1. SnGe3Se8 (C2): r2SCAN meta-GGA Debye characteristic temperature from elastic data 169.6 K
2. InGaAs2 (Cmmm): DFT (PBEsol) Debye characteristic temperature from elastic data 228.6 K